First-principles data

Q: What does MACE-MPA-0 (machine-learned potential) give for Y3RuNi2 in P4/mmm?
A: The formation energy per atom is -0.37 eV per atom.

Task: estimate the r2SCAN meta-GGA result for NaLiS in F-43m.
Answer: formation energy per atom -1.34 eV per atom